We ran HSE06 on Cu₂Sn₂AsP₂Sb (space group C2) (remark: doubtful: it includes the strain energy of another functional's geometry) and found that its ΔH_mix relative to Cu₂Sn₂P₃Sb (C2) and Cu₂Sn₂As₃Sb (C2) is -3.379 meV atom⁻¹.